[transition-state theory on HSE06-D3(BJ)//r²SCAN+rVV10] a-HfO₂ (6.7 OH/nm²), reaction [C4H9S]* + HfCpCl3 → Cl* + [C4H9S]Hf(C5H5)Cl2 (HfCpCl3 = trichloro(cyclopentadienyl)hafnium) at a full inhibitor layer of butanethiol (bound by BuSH + OH* → C4H9S* + H2O; 3.3 per nm²), cell footprint 1.19 nm², gas pressure set to 10 Pa (remark: not checked against measurements; in the adsorbed product the ligand only bridges to the surface; one patch of a glass that a learned potential made; with estimated vibrations): Arrhenius activation energy for desorption of the gaseous product at 250 °C = 0.93 eV, log10(k_des/s⁻¹) of the gaseous product at 250 °C = 10.9
[optB88-vdW//r²SCAN+rVV10] a-SiO₂ (4.1 OH/nm²), bis(1-dimethylamino-2-propoxo)copper adsorbed on a full inhibitor layer of (dimethylamino)trimethylsilane (bound by SiMe3(NMe2) + H* → SiC3H9* + C2H7N; 2.8 per nm²), less one molecule per cell,, supercell area of 1.45 nm² (remark: not checked against measurements; one patch of a glass that a learned potential made; the slab has a lower form): adsorption energy for molecular (undissociated) adsorption, negative if favourable = -1.43 eV
[transition-state theory on rev-vdW-DF2//r²SCAN+rVV10] clean TiN (100) facet, reaction Mo(CO)6 → Mo(CO)5* + CO* at a full inhibitor layer of iodoethane (bound by EtI → C2H5* + I*; 1.7 per nm²), cell footprint 1.78 nm², gas pressure set to 10 Pa (remark: not checked against measurements; its electronic state is in doubt; the inhibitors move aside, over an unknown barrier; the product can fall back, so it assumes a further step that takes 1 s; with estimated vibrations): log10 of the net turnover frequency in s⁻¹ at 150 °C, neglecting competing reactions = -5.4, log10 of the net turnover frequency in s⁻¹ at 250 °C, neglecting competing reactions = -7.4, log10 of the net turnover frequency in s⁻¹ at 350 °C, neglecting competing reactions = -8.7
[transition-state theory on rev-vdW-DF2//r²SCAN+rVV10] Cu(111) (clean surface), reaction [C11H19O2]* + Ru(tmm)(CO)3 → [C11H19O2]Ru(tmm)(CO)2* + CO (Ru(tmm)(CO)3 = tricarbonyl(trimethylenemethane)ruthenium) at a full inhibitor layer of 2,2,6,6-tetramethyl-3,5-heptanedione (enol) (bound by Hthd → C11H19O2* + ½ H2; 1.3 per nm²), cell footprint 1.48 nm², gas pressure set to 10 Pa (remark: not checked against measurements; from a constrained structure, not a true saddle; with estimated vibrations): log10 of the net turnover frequency in s⁻¹ at 150 °C, neglecting competing reactions = -21.3, log10 of the net turnover frequency in s⁻¹ at 250 °C, neglecting competing reactions = -17.4, log10 of the net turnover frequency in s⁻¹ at 350 °C, neglecting competing reactions = -14.8
[transition-state theory on rev-vdW-DF2//r²SCAN+rVV10] bare W(110), reaction [C2H6N]* + Hf(MeCp)2Me2 → Me* + [C2H6N]Hf(MeCp)2Me (Hf(MeCp)2Me2 = dimethylbis(methylcyclopentadienyl)hafnium) at a full inhibitor layer of bis(dimethylamino)dimethylsilane (bound by SiMe2(NMe2)2 → SiC4H12N* + C2H6N*; 1.3 per nm²), 1.48 nm² cell, gas at 10 Pa (remark: not checked against measurements; from a constrained structure, not a true saddle; the separated products may be too high; with estimated vibrations): log10 of the net turnover frequency in s⁻¹ at 150 °C, neglecting competing reactions = -28.4, log10 of the net turnover frequency in s⁻¹ at 250 °C, neglecting competing reactions = -23.6, log10 of the net turnover frequency in s⁻¹ at 350 °C, neglecting competing reactions = -20.3
[transition-state theory on optB88-vdW//r²SCAN+rVV10] Ru(0001) (clean surface), reaction HfCp(NMe2)3 → Hf(C5H5)(NMe2)2* + NMe2* (HfCp(NMe2)3 = (cyclopentadienyl)tris(dimethylamido)hafnium) at a full inhibitor layer of 1-octanethiol (bound by OctSH → C8H17S* + ½ H2; 5.7 per nm²), cell footprint 1.57 nm², gas pressure set to 10 Pa (remark: not checked against measurements; a structure isn't fully relaxed; a surface atom is drawn up, over an unknown barrier; from a constrained structure, not a true saddle; the inhibitors move aside, over an unknown barrier; with estimated vibrations): log10 k_fwd (k_fwd in s⁻¹, adsorbed reactant) at 250 °C = -65.4